{"formula": "IPRu", "sg": "P-6m2, #187", "xc": "r2SCAN+rVV10", "electronic DOS in a window of about ±0.2 eV centered on the Fermi energy [states/eV per atom]": 1.115}